Computed values

| Compound | Space group | System | Functional | Remark | Result |
|---|---|---|---|---|---|
| solution-phase Si(SiH₃)₂F-H (in H2O) | - | unreacted, with the bond to be attacked shown as a dash | B3LYP-D4/C-PCM | - | d(Si–H) for the bond to the leaving group 1.486 Å |
| amorphous In-Ga oxide (In:Ga = 1:2) | - | Ga atom (neighbours O at 1.81, 1.84, 1.87 and 1.87 Å; nearest metal Ga at 3.10 Å; 3.6 Å from the defect) at an O vacancy (charge +2; the missing O was bonded to 1 In and 2 Ga; nearest metals Ga at 1.8 Å, Ga at 2.2 Å, In at 2.7 Å, Ga at 3.5 Å and Ga at 3.5 Å) | HSE06 on r2SCAN geometries | such values missed their lab check; a learned potential made the glass; includes a lasting rearrangement of the glass | C_Q(⁷¹Ga) -11.5 MHz; asymmetry parameter of the nuclear quadrupole interaction 0.42 |
| a-Si₃N₄ slab terminated by NH₂ (4.3 nm⁻²) and NH (4.3 nm⁻²) | - | reaction Ru(tmm)(CO)3 → Ru(tmm)(CO)2* + CO (Ru(tmm)(CO)3 = tricarbonyl(trimethylenemethane)ruthenium) at a full inhibitor layer of 2,2,6,6-tetramethyl-3,5-heptanedione (enol) (bound by Hthd + NH2* → C11H19O2* + NH3; 1.7 per nm²), less one molecule per cell,, supercell area of 1.16 nm² | rev-vdW-DF2//r2SCAN+rVV10 | not checked against measurements; its edge-sharing tetrahedra may be unusually reactive; one patch of a glass that a learned potential made; the reference layer relaxed to a lower form; the slab has a lower form | TS energy relative to separated reactants 1.25 eV; activation energy from the adsorbed state 1.88 eV; shift of the transition-state energy by the inhibitor, inhibited less uninhibited surface, each at its best site 0.27 eV; ΔE, separated reactants → adsorbed products 0.75 eV; energy of the separated products relative to the separated reactants 0.99 eV |
| amorphous mixed oxide of indium, gallium and zinc in the atomic proportions 1:3:2 | - | O atom (bonded to 1 In, 1 Ga and 1 Zn at 1.83 to 2.04 Å), pristine, quenched model 5 | LAK on r2SCAN geometries | such values missed their lab check; a learned potential made the glass | ¹⁷O quadrupolar coupling constant C_Q -4.25 MHz |
| bixbyite In2O3 | Ia-3 | Be on In's site, on the In site with 6 O neighbours at a mean 2.19 Å, net spin 2 μB at charge +1 and 1 μB at charge 0 | HSE06 | the same atoms are lower as another defect | charge-state transition level (1+/0) referenced to the VBM 0.87 eV; charge-state transition level (1+/0) under the CBM 1.74 eV |
| amorphous HfO2 with 6.7 OH per nm² | - | full inhibitor layer of pivalic acid (bound by tBuCOOH + OH* → C5H9O2* + H2O), 1.19 nm² cell, 3.3 molecules per nm² | r2SCAN+rVV10 | one patch of a glass that a learned potential made | ⟨d(C–Hf)⟩ for bonds to the surface 2.63 Å; ⟨d(O–Hf)⟩ for bonds to the surface 2.28 Å; mean net Bader charge of the largest adsorbed fragment per molecule -0.75 e; shift in the slab cell's dipole moment on inhibitor coverage, relative to the uninhibited surface (positive end towards vacuum counted as positive) 0.44 e Å |
| reaction Rh(chd)* + O* → Rh* + cyclo[CH(O)CH2CH2CHCHCH]* on Rh(111) | - | chd: 1,3-cyclohexadiene | rev-vdW-DF2 | this method puts whole depositions too far uphill | reaction energy for separately adsorbed reactants and products 0.60 eV |
| breakup of the free negative ion SiHClI⁻ into SiClI⁻ and H fragments | - | - | ωB97M-V//ωB97X-D3(BJ) | not checked against measurements | ΔE_diss(0 K) 3.18 eV |
| aqueous conversion of [WF5(OH)] (octahedral, singlet) to [WF5(OH)(H2O)] (pentagonal bipyramidal, singlet) | - | equation balanced using liquid H2O | ωB97M-V/SMD//B3LYP-D4 with no outer waters | not checked against measurements | ΔG° at 25 °C 21.7 kJ mol⁻¹ |
| yttrium iridium silicide YIr₂Si₂ | I4/mmm, no. 139 | (110) surface orientation, [11̄1] transport direction, no grain boundaries, purely diffuse surface scattering | r2SCAN + a Boltzmann size-effect model | not checked against measurements; its bulk resistivity comes from a calculation that missed its lab check | 295 K resistivity of a square nanowire, 5 nm × 5 nm cross-section 39.8 μΩ·cm; 295 K resistivity of a square nanowire, 10 nm × 10 nm cross-section 27.3 μΩ·cm; 295 K resistivity of a square nanowire, 20 nm × 20 nm cross-section 20.8 μΩ·cm |
| the reaction SiCl3CH2CHCH2* → SiCl2CH2CHCH2* + Cl* on Si-terminated IrSi(011) (axes b < a < c) | - | - | harmonic transition-state theory on r2SCAN+rVV10//rev-vdW-DF2 | the same calculation in rev-vdW-DF2 missed its lab check on barriers | log₁₀ of the forward rate constant kf (s⁻¹) at 200 °C 4.3; log₁₀ of the forward rate constant kf (s⁻¹) at 300 °C 5.6; log₁₀ of the forward rate constant kf (s⁻¹) at 400 °C 6.6; log10(k_rev/s⁻¹) at 300 °C, per site at unit coverages -9.6; log10 of the reactive sticking coefficient at 300 °C -0.3 |
| vapor-phase conversion of WCl₆ and BH₃ into WHCl₅ and BH₂Cl by exchange of ligands | - | - | transition-state theory with Eckart tunneling on ωB97M-V//ωB97X-D3(BJ) (ωB97X-V for some structures) | not checked against measurements; one step's saddle wasn't found in DFT | common logarithm of the high-pressure limiting rate coefficient in cm³ molecule⁻¹ s⁻¹ at 100 °C -15.2; common logarithm of the high-pressure limiting rate coefficient in cm³ molecule⁻¹ s⁻¹ at 200 °C -14.5; common logarithm of the high-pressure limiting rate coefficient in cm³ molecule⁻¹ s⁻¹ at 300 °C -14.0; common logarithm of the high-pressure limiting rate coefficient in cm³ molecule⁻¹ s⁻¹ at 400 °C -13.7 |
| the product complex of the gas-phase reaction CH3CH2SH + SiF(OSiH3)3 → HF + Si(OSiH3)3(SCH2CH3) | - | singlet; second reactant: a molecular model of a fluoride; surface modeled: silica | PW6B95-D3(BJ)//ωB97X-D3(BJ) | not checked against measurements | H − H(separated reactants) at 298 K 59.2 kJ mol⁻¹ |
| cubic boron arsenide | F4̄3m, no. 216 | B-site W, 1E20 defects/cm3 of charge -1, W shifted off its lattice site (interstitial-like, adjacent vacancy), phonon scattering by carriers not included | PBEsol (partly with r2SCAN force constants) + T-matrix and Boltzmann transport | the same calculation in r2SCAN missed its lab check on dopants that give free carriers; rough, as its electronic state depends on the k-points; sensitive to a small gap between the defect's levels | average inverse relaxation time for phonon-defect scattering at 1.5 THz (force-constant change ΔK only) 7.5 ns⁻¹; average inverse relaxation time for phonon-defect scattering at 2 THz (force-constant change ΔK only) 270 ns⁻¹; average inverse relaxation time for phonon-defect scattering at 3 THz (force-constant change ΔK only) 160 ns⁻¹; average inverse relaxation time for phonon-defect scattering at 4 THz (force-constant change ΔK only) 140 ns⁻¹; average inverse relaxation time for phonon-defect scattering at 6 THz (force-constant change ΔK only) 160 ns⁻¹; average inverse relaxation time for phonon-defect scattering at 8 THz (force-constant change ΔK only) 120 ns⁻¹ |
| yttrium nickel germanide YNiGe₃ | Cmmm, no. 65 | after r2SCAN structural relaxation, unit cell with a < c < b | PBEsol | - | average Fermi velocity 6.93 ×10⁵ m/s |
| a free-standing (111) film of 3 cation layers cut from monoclinic (P21/c) Hf0.5Zr0.5O2 | - | Hf and Zr in alternate planes, with 4 × (O replaced by 2 F) on each face per 49 Å² cell | HSE06 on r2SCAN+rVV10 geometries | not checked against measurements; the k-mesh can miss a band edge | E_vac − E_VBM averaged over both surfaces 10.95 eV; mean of the top- and bottom-surface EAs 5.08 eV; calculated energy band gap (counting any surface states) 5.9 eV |
| Ru (ruthenium) | P6₃/mmc, no. 194 | Ru-site Ta at the energy barrier top for 1/3[11̄00] shear on (0001) | r²SCAN | - | tantalum Bader net charge at the nearest site to the fault plane 1.37 e; nearest-neighbour distance of Ta at the site closest to the fault plane 2.659 Å; tantalum Bader net charge away from the fault (bulk-like site) 1.40 e; Ta nearest-neighbour distance far from the fault plane 2.676 Å; relaxation volume far from the fault 4.1 Å3 |
| low quartz (silica) | - | Si-site Cu, charge -1, spin 1, about C2 symmetry, nucleus: O with 1 Si at 1.59 Å and 1 Cu at 1.82 Å, 1.82 Å from the atom with the most spin, mean of 2 alike | DD-PBE0 on HSE06 geometries | - | isotropic hyperfine interaction with the oxygen-17 nucleus -37.5 MHz; A_dip(¹⁷O) (A∥ = A_iso + 2A_dip) -16.2 MHz; ¹⁷O nuclear quadrupole coupling e²Qq/h -5.85 MHz; ∫(ρ↑ − ρ↓) dV over the atom's Voronoi cell 0.207 electrons |
| Os-Al compound Os₂Al₃ | I4/mmm, no. 139 | single-crystalline, (100) top surface, in-plane current with I ⟂ [010], specularity parameter p = 0 at all surfaces | r2SCAN + a Boltzmann size-effect model | not checked against measurements; its bulk resistivity comes from a calculation that missed its lab check | ρ_film (5 nm, 295 K) 88.8 μΩ·cm; ρ_film (10 nm, 295 K) 65.0 μΩ·cm; ρ_film (20 nm, 295 K) 52.6 μΩ·cm |
| surface reaction cyclo[CH(SiCl₃)CHCHCHCH](ads) → cyclo[CH(SiCl₂)CHCHCHCH](ads) + Cl(ads) on PtSi(011) (Si termination, b < a < c setting) | - | - | r2SCAN+rVV10//rev-vdW-DF2 | not checked against measurements | reaction energy for separately adsorbed reactants and products -1.11 eV |
| non-crystalline InGaZnO₄ formed by cooling at 3 kelvin per picosecond | - | Zn atom (bonded to 3 O and 1 H; to 4 O without the defect; 1.69 Å from the defect) at an O vacancy holding one H (charge +1; as H on metal; the missing O was bonded to 2 Ga and 2 Zn; nearest metals Zn at 1.6 Å, Zn at 2.2 Å, Ga at 2.3 Å, Ga at 2.6 Å and Ga at 3.5 Å) | HSE06 on r2SCAN geometries | such values missed their lab check; a learned potential made the glass | C_Q(⁶⁷Zn) 18.8 MHz |
| gaseous Al(OMe)3 | - | name: trimethoxoaluminium | PBE0-D3(BJ)//ωB97X-D3(BJ) | not checked against measurements | vertical ionisation energy (VIE) 9.75 eV; adiabatic ionisation energy to the rearranged cation 8.92 eV |
| cyclo[C(CH₂CH₃)(SiI₃)CHCHCHCH]_ads → cyclo[C(CH₂CH₃)(SiI₂)CHCHCHCH]_ads + I_ads at the Ni/Si-terminated NiSi(111) surface | - | - | rev-vdW-DF2 | this method missed its lab check; the barrier may be too low, as DFT didn't follow the whole path | forward barrier Ea,fwd, referenced to the adsorbed reactant 0.60 eV; apparent activation barrier, referenced to the gas-phase reactant -1.28 eV |
| Si (silicon) | - | interstitial W atom, charge +1, spin 1/2, about C3v symmetry, nucleus: Si with 4 Si at 2.34 to 2.47 Å and 1 W at 2.44 Å, 2.44 Å from the atom with the most spin, mean of 3 alike | PBEsol on HSE06 geometries | sensitive to the k-mesh | ∫(ρ↑ − ρ↓) dV over the atom's Voronoi cell 0.018 electrons |
| the reaction cyclo[CH(SiI3)CHCHCHCH]* → cyclo[CH(SiI2)CHCHCHCH]* + I* on Co/Si-terminated CoSi(100) | - | - | harmonic transition-state theory on RPBE//rev-vdW-DF2 | the barrier may be too low, as DFT didn't follow the whole path | log₁₀ of the forward rate constant kf (s⁻¹) at 200 °C 10.3; log₁₀ of the forward rate constant kf (s⁻¹) at 300 °C 10.7; log₁₀ of the forward rate constant kf (s⁻¹) at 400 °C 11.0; log10 of the reactive sticking coefficient at 300 °C -6.7 |
| a free-standing (111) film of 2 cation layers cut from monoclinic (P21/c) ZrO2 | - | with 4 × (O replaced by 2 F) on each face per 49 Å² cell | r2SCAN+rVV10 | not checked against measurements | mean cation–anion bond length in cation layer 1 (numbered from the surface, average of the two faces) 2.091 Å |
| amorphous mixed oxide of indium, gallium and zinc in the atomic proportions 5:1:6 | - | O atom (bonded to 2 In and 2 Zn at 1.98 to 2.30 Å), pristine, quenched model 3 | HSE06 on r2SCAN geometries | such values missed their lab check; a learned potential made the glass | ¹⁷O quadrupolar coupling constant C_Q -2.37 MHz |
| gas-phase dissociative electron attachment e⁻ + TiCl3(OEt) → TiCl3⁻ + OEt | - | - | PBE0-D3(BJ)//ωB97X-D3(BJ) | not checked against measurements; a structure keeps a stray imaginary mode | thermochemical threshold at 0 K 1.85 eV |
| the gas-phase dissociative electron attachment e⁻ + Sn(CH2tBu)Cl3 → Sn(CH2tBu)Cl2⁻ + Cl | - | - | ωB97M-V//ωB97X-D3(BJ) | not checked against measurements | thermochemical threshold at 0 K 0.69 eV |
| gas-phase reaction As(NEt2)3 → As(NEt2)2 + NEt2 | - | - | a collision-limit estimate on PBE0-D3(BJ) | not checked against measurements | maximum possible log10 k∞ at 200 °C, k∞ in s⁻¹ -2.6; maximum possible log10 k∞ at 300 °C, k∞ in s⁻¹ 1.5; maximum possible log10 k∞ at 400 °C, k∞ in s⁻¹ 4.4 |
| amorphous In-Ga-O with In:Ga = 1:1 | - | O atom (bonded to 3 In and 1 Ga; 3.62 Å from the defect) at interstitial H (charge -1; as H on metal; nearest metals Ga at 1.5 Å, In at 1.9 Å, In at 3.1 Å, Ga at 3.2 Å and Ga at 3.2 Å) | LAK on r2SCAN geometries | such values missed their lab check; a learned potential made the glass; usually not the lowest form at this charge | ¹⁷O quadrupolar coupling constant C_Q 3.32 MHz |
| amorphous mixed oxide of indium, gallium and zinc in the atomic proportions 3:1:2 | - | H atom (of a hydroxyl; nearest O at 0.998 and 1.67 Å; its O has Zn at 1.97 Å (which has 5 O), In at 2.31 Å (5 O), In at 2.34 Å (5 O)) at interstitial H (charge +1; as a hydroxyl; nearest metals Zn at 2.3 Å, Zn at 2.3 Å, In at 2.6 Å, In at 2.9 Å and In at 3.0 Å) | LAK on r2SCAN geometries | such values missed their lab check, which had only other elements; a learned potential made the glass | ²H C_Q 0.197 MHz; asymmetry parameter of the nuclear quadrupole interaction 0.09 |